r2SCAN+U+rVV10 run on V₂NbTiO₉Cl(001) (P4/n, #85) finished: VBM depth below vacuum = 8.52 eV
r2SCAN+rVV10 run on Mg5N2Te2 (Pbam), (010) surface finished: VBM depth below vacuum = 4.60 eV
r2SCAN run on MgZnSnGeN4 (Pc), (010) surface finished: VBM depth below vacuum = 5.13 eV
r2SCAN run on K2La(NO3)5·2H2O (Fdd2), (110) surface finished: VBM depth below vacuum = 7.30 eV
r2SCAN+rVV10 run on CaP₂O₆N₂H₆(011̄1) (P3̄, #147) finished: VBM depth below vacuum = 6.62 eV
r2SCAN+rVV10 run on Al₆RbO₂N₅(001) (P4̄m2, #115) finished: VBM depth below vacuum = 0.89 eV
r2SCAN run on magnesium zinc oxide (MgZnO₂) (Pmmn, #59), (012) surface plane finished: VBM depth below vacuum = 5.18 eV
r2SCAN+rVV10 run on calcium scandium oxide (Ca₂Sc₂O₅) (Cmcm, #63), (130) surface plane finished: VBM depth below vacuum = 4.31 eV